DFT results

Compound, System, Functional, Remark, Minimum He ion energy to give the threshold recoil [eV], Minimum Ne ion energy to give the threshold recoil [eV], Minimum Ar ion energy to give the threshold recoil [eV], Minimum Kr ion energy to give the threshold recoil [eV], Minimum Xe ion energy to give the threshold recoil [eV], Minimum electron energy to give the threshold recoil [keV]
"Si(111), with one Cl on each top Si atom", "recoil ejection of Cl from the surface, kick 25° from the outward normal at a random open azimuth to the Cl atom, which has 1 Cl-Si bond to the surface and is outermost, 1.15 nm² cell at 0 K", r²SCAN molecular dynamics, "this method missed its lab check on differences between elements' cohesive energies; from the kinematics of one elastic head-on hit from behind, so not a sputtering threshold", 14.3, 5.65, 5.25, 6.26, 7.81, 78.4